Calculated properties

Crystal & Space group & Case & Theory & Remark & Calculated electronic band gap [eV] \\
\hline
VCo5 & Cmmm & - & PBEsol+SOC & doubtful & 0.00 \\
ScAuAgGa(110) & F4̄3m, no. 216 & 6.9 Å film & DFT-LDA & - & 0.00 \\
Ti₂Co₃Ga & P3̄m1, no. 164 & - & r²SCAN & - & 0.00 \\
ReCr₂O₆(100) & P4₂/mnm, no. 136 & 9.0 Å film & HISS & doubtful: the cells may be in different spin or electronic states, so their differences needn't come from the stated change & 1.34 \\
Ti₂W₂CN(100) & I4̄m2, no. 119 & 4.2 Å film & vdW-DF & - & 0.00 \\
Ag₄AlGa & P321, no. 150 & - & HSE12s & - & 0.00 \\
MoCo₂(001) & Cmcm, no. 63 & 6.1 Å film & GGA-PBEsol & - & 0.00 \\
Au₄Cu₂ZrPbTe₈ & Amm2, no. 38 & - & HSEsol & doubtful: the run may have ended in a false, metastable or unconverged electronic or spin state & 0.00 \\